Simulation summary

1. T-phase (P42/nmc) Hf$_{0.5}$Zr$_{0.5}$O$_2$ (110) film with 6 layers of metal ions and vacuum on both sides, indexed on a 3.6 × 3.6 × 5.2 Å cell, Hf and Zr in alternate planes, with 1 HF taken up on each face per 26 Å² cell: r2SCAN on r2SCAN+rVV10 geometries (remark: not checked against measurements; it may have no barrier to the lower form; only metastable) surface formation energy (mean of both faces, relative to the crystal and free HF at 0 K) 0.46 J/m^2, E$_{form}$ from bulk monoclinic P21/c and free molecular HF at 0 K 238.5 meV per cation, mean HF uptake energy per molecule, relative to the adsorbate-free film (negative if downhill) -2.396 eV
2. a free-standing (111) film of 5 cation layers cut from polar orthorhombic (Pca21) HfO2, polar axis c, with 1 × (OH⁻ added on the positive face and H⁺ added on the negative face) per 45 Å² cell: r2SCAN+rVV10 (remark: not checked against measurements) surface formation energy (mean of both faces, relative to the crystal and free H2O at 0 K) 1.28 J/m^2, E$_{form}$ from bulk monoclinic P21/c and free molecular H$_2$O at 0 K 404.6 meV per cation, energy of the uncleaved crystal above the bulk monoclinic phase (space group P21/c) 44.8 meV per cation, E$_{ads}$ per charge pair put on the faces of the bare film by taking up H$_2$O (negative if favourable) -2.690 eV
3. vacuum-separated ZrO$_2$ (110) slab containing 8 cation planes and constructed from the non-centrosymmetric orthorhombic structure (space group Pca2_1), polar axis c, with 3 × (O added as a peroxide) on each face per 37 Å² cell: r2SCAN on r2SCAN+rVV10 geometries (remark: not checked against measurements) surface formation energy (mean of both faces, relative to the crystal and free O2 at 0 K) 2.23 J/m^2, E$_{form}$ from bulk monoclinic P21/c and free molecular O$_2$ at 0 K 697.6 meV per cation, energy of the uncleaved crystal above the bulk monoclinic phase (space group P21/c) 50.0 meV per cation, ΔE$_{rxn}$ for bare film + O$_2$ → surface peroxide, per O added (negative if exothermic) 0.448 eV, magnitude of the vacuum-level offset between the two faces 0.00 eV